DFT results

* Mo(PF$_2$)$_2$(PF$_3$)$_2$* → Mo(PF$_2$)(PF$_3$)$_2$* + PF$_2$* on Mo(110): harmonic transition-state theory on optB88-vdW//rev-vdW-DF2 (remark: the same calculation in rev-vdW-DF2 missed its lab check on barriers; an earlier saddle may be higher) decadic logarithm of the forward rate coefficient in s⁻¹ at 200 °C 6.9, decadic logarithm of the forward rate coefficient in s⁻¹ at 300 °C 7.9, decadic logarithm of the forward rate coefficient in s⁻¹ at 400 °C 8.6, base-10 logarithm of the per-site reverse rate constant in s⁻¹ at 300 °C and unit coverages 8.9
* *SiHCl$_3$ → *SiCl$_3$ + *H on t-MoSi$_2$(112) (tetragonal phase, Si-terminated): harmonic transition-state theory on rev-vdW-DF2 (remark: this method missed its lab check on barriers) decadic logarithm of the forward rate coefficient in s⁻¹ at 200 °C 7.3, decadic logarithm of the forward rate coefficient in s⁻¹ at 300 °C 8.1, decadic logarithm of the forward rate coefficient in s⁻¹ at 400 °C 8.7, base-10 logarithm of the per-site reverse rate constant in s⁻¹ at 300 °C and unit coverages -2.2, log10 of the reaction probability per incident gas molecule at 300 °C -4.7
* reaction Ru(acac)2(CO)2* + O* → Ru(acac)2(CO)* + CO2* on Ru(10-15), acac: acetylacetonate: harmonic transition-state theory on optB88-vdW//rev-vdW-DF2 (remark: the same calculation in rev-vdW-DF2 missed its lab check on barriers; only an estimate, as no saddle converged) base-10 logarithm of the per-site forward rate constant in s⁻¹ at 200 °C and unit coverages -2.3, base-10 logarithm of the per-site forward rate constant in s⁻¹ at 300 °C and unit coverages 0.6, base-10 logarithm of the per-site forward rate constant in s⁻¹ at 400 °C and unit coverages 2.7, base-10 logarithm of the per-site reverse rate constant in s⁻¹ at 300 °C and unit coverages -12.8
* the reaction CH3CH2OH* + Cl* → CH3CH2O* + HCl* on Ir(111): harmonic transition-state theory on RPBE//rev-vdW-DF2 base-10 logarithm of the per-site forward rate constant in s⁻¹ at 200 °C and unit coverages 2.0, base-10 logarithm of the per-site forward rate constant in s⁻¹ at 300 °C and unit coverages 4.3, base-10 logarithm of the per-site forward rate constant in s⁻¹ at 400 °C and unit coverages 5.9, base-10 logarithm of the per-site reverse rate constant in s⁻¹ at 300 °C and unit coverages 13.1
* reaction CCHCHC(CH)CHC* + O* → CCHCHC(C)CHC* + OH* on the Rh(111) surface: harmonic transition-state theory on rev-vdW-DF2 (remark: this method missed its lab check on barriers) base-10 logarithm of the per-site forward rate constant in s⁻¹ at 200 °C and unit coverages -0.3, base-10 logarithm of the per-site forward rate constant in s⁻¹ at 300 °C and unit coverages 2.2, base-10 logarithm of the per-site forward rate constant in s⁻¹ at 400 °C and unit coverages 4.0, base-10 logarithm of the per-site reverse rate constant in s⁻¹ at 300 °C and unit coverages 2.5
* Br–H bond scission of HBr* to Br* + H* over the Si termination of Mo$_5$Si$_3$(110): harmonic transition-state theory on r2SCAN+rVV10//rev-vdW-DF2 (remark: the same calculation in rev-vdW-DF2 missed its lab check on barriers; no saddle was found on the path) decadic logarithm of the forward rate coefficient in s⁻¹ at 200 °C 12.9, decadic logarithm of the forward rate coefficient in s⁻¹ at 300 °C 13.0, decadic logarithm of the forward rate coefficient in s⁻¹ at 400 °C 13.1, base-10 logarithm of the per-site reverse rate constant in s⁻¹ at 300 °C and unit coverages -4.5, log10 of the reaction probability per incident gas molecule at 300 °C 0.0
* loss of one H atom from adsorbed PH$_3$ to the Co/Si-terminated CoSi(100) surface, leaving PH$_2$* and H*: harmonic transition-state theory on optB88-vdW//rev-vdW-DF2 (remark: the same calculation in rev-vdW-DF2 missed its lab check on barriers; the saddle is mainly another motion than the bond's breaking) decadic logarithm of the forward rate coefficient in s⁻¹ at 200 °C 3.8, decadic logarithm of the forward rate coefficient in s⁻¹ at 300 °C 5.4, decadic logarithm of the forward rate coefficient in s⁻¹ at 400 °C 6.4, base-10 logarithm of the per-site reverse rate constant in s⁻¹ at 300 °C and unit coverages 7.5, log10 of the reaction probability per incident gas molecule at 300 °C 0.0
* the reaction Ni(iPr-dad)* → Ni(CH3CH(CH3)NCHCHNC(CH3)CH3)* + H* on Al/Ni-terminated NiAl(110), iPr-dad: 1,4-diisopropyl-1,4-diazabutadiene: harmonic transition-state theory on r2SCAN+rVV10//rev-vdW-DF2 (remark: the same calculation in rev-vdW-DF2 missed its lab check on barriers) decadic logarithm of the forward rate coefficient in s⁻¹ at 200 °C 7.9, decadic logarithm of the forward rate coefficient in s⁻¹ at 300 °C 8.6, decadic logarithm of the forward rate coefficient in s⁻¹ at 400 °C 9.0, base-10 logarithm of the per-site reverse rate constant in s⁻¹ at 300 °C and unit coverages 7.5
* HCO* → CO* + H* step on ruthenium/silicon-terminated CsCl-type RuSi(110): harmonic transition-state theory on r2SCAN+rVV10//rev-vdW-DF2 (remark: the same calculation in rev-vdW-DF2 missed its lab check on barriers; the saddle is mainly another motion than the bond's breaking) decadic logarithm of the forward rate coefficient in s⁻¹ at 200 °C 9.8, decadic logarithm of the forward rate coefficient in s⁻¹ at 300 °C 10.5, decadic logarithm of the forward rate coefficient in s⁻¹ at 400 °C 11.0, base-10 logarithm of the per-site reverse rate constant in s⁻¹ at 300 °C and unit coverages -0.4
* H–I bond scission of HI* to H* + I* over the Si termination of NbSi$_2$(10$\bar{1}$2): harmonic transition-state theory on rev-vdW-DF2 (remark: this method missed its lab check on barriers; the surface itself rearranges) decadic logarithm of the forward rate coefficient in s⁻¹ at 200 °C 12.0, decadic logarithm of the forward rate coefficient in s⁻¹ at 300 °C 12.2, decadic logarithm of the forward rate coefficient in s⁻¹ at 400 °C 12.3, base-10 logarithm of the per-site reverse rate constant in s⁻¹ at 300 °C and unit coverages -2.4, log10 of the reaction probability per incident gas molecule at 300 °C -0.2
* reaction Al(C2H5)(dmap)* → Al(C2H5)* + dmap* on Al-terminated θ-CuAl2(001), dmap: 1-dimethylamino-2-propoxide: harmonic transition-state theory on RPBE//rev-vdW-DF2 (remark: DFT didn't follow the whole path) decadic logarithm of the forward rate coefficient in s⁻¹ at 200 °C 1.7, decadic logarithm of the forward rate coefficient in s⁻¹ at 300 °C 3.7, decadic logarithm of the forward rate coefficient in s⁻¹ at 400 °C 5.0, base-10 logarithm of the per-site reverse rate constant in s⁻¹ at 300 °C and unit coverages 5.7
* reaction TaH3(Cp)* → TaH3* + (Cp)* on N-terminated ε-TaN(10-11): harmonic transition-state theory on optB88-vdW//rev-vdW-DF2 (remark: the same calculation in rev-vdW-DF2 missed its lab check on barriers; a much lower path may exist; DFT didn't follow the whole path) decadic logarithm of the forward rate coefficient in s⁻¹ at 200 °C -4.7, decadic logarithm of the forward rate coefficient in s⁻¹ at 300 °C -1.6, decadic logarithm of the forward rate coefficient in s⁻¹ at 400 °C 0.6, base-10 logarithm of the per-site reverse rate constant in s⁻¹ at 300 °C and unit coverages 4.9
* reaction Co(tmeda)* → Co* + tmeda* on Co(0001), tmeda: tetramethylethylenediamine: harmonic transition-state theory on rev-vdW-DF2 (remark: this method missed its lab check on barriers) decadic logarithm of the forward rate coefficient in s⁻¹ at 200 °C -2.1, decadic logarithm of the forward rate coefficient in s⁻¹ at 300 °C 0.5, decadic logarithm of the forward rate coefficient in s⁻¹ at 400 °C 2.4, base-10 logarithm of the per-site reverse rate constant in s⁻¹ at 300 °C and unit coverages 8.1
* Zr(CH$_2$)(CH$_3$)_ad → Zr(CH$_3$)_ad + CH$_2$_ad on ZrSi$_2$(021) (Si-term., c < a < b): harmonic transition-state theory on RPBE//rev-vdW-DF2 (remark: the barrier may be too low, as DFT didn't follow the whole path) decadic logarithm of the forward rate coefficient in s⁻¹ at 200 °C 1.8, decadic logarithm of the forward rate coefficient in s⁻¹ at 300 °C 3.7, decadic logarithm of the forward rate coefficient in s⁻¹ at 400 °C 5.1, base-10 logarithm of the per-site reverse rate constant in s⁻¹ at 300 °C and unit coverages 5.2
* loss of one H atom from adsorbed CH$_3$NC to the Al/Co-terminated CoAl(110) surface, leaving CH$_2$NC* and H*: harmonic transition-state theory on rev-vdW-DF2 (remark: this method missed its lab check on barriers) decadic logarithm of the forward rate coefficient in s⁻¹ at 200 °C 1.6, decadic logarithm of the forward rate coefficient in s⁻¹ at 300 °C 3.4, decadic logarithm of the forward rate coefficient in s⁻¹ at 400 °C 4.7, base-10 logarithm of the per-site reverse rate constant in s⁻¹ at 300 °C and unit coverages 3.4
* CCHCHCHC(a) → CHCHCHC(a) + C(a), Al$_3$Sc(111), Al/Sc termination: harmonic transition-state theory on optB88-vdW//rev-vdW-DF2 (remark: the same calculation in rev-vdW-DF2 missed its lab check on barriers) decadic logarithm of the forward rate coefficient in s⁻¹ at 200 °C 0.2, decadic logarithm of the forward rate coefficient in s⁻¹ at 300 °C 2.4, decadic logarithm of the forward rate coefficient in s⁻¹ at 400 °C 4.0